When a surface Rh atom (bonded to 9 Rh, and to Si of the adsorbate; 0.1 Å above the adsorbate-free surface's top heavy atom; one of 3 alike) beside the adsorbed product of the step SiMe3* → SiMe2* + Me* (earlier: SiMe3(NMe2) dissociates at its bond to NMe2) on uncovered (111) face of rhodium (surface coverage 1.01 nm⁻²) is calculated with r2SCAN ΔSCF on r2SCAN+rVV10 geometries (remark: its lab check passed, but had no case like this; the product may have lower forms), the binding energy of the Rh 3d5/2 photoemission line (zero at the Fermi level, calibrated using one measured line) is 306.96 eV, the Rh 3d5/2 relative binding energy (substrate line set to zero) is -0.26 eV, the Rh 3d5/2 core-level shift excluding final-state screening, relative to the same line of the substrate is -0.48 eV and the final-state contribution to the Rh 3d5/2 core-level shift relative to the substrate peak is 0.22 eV.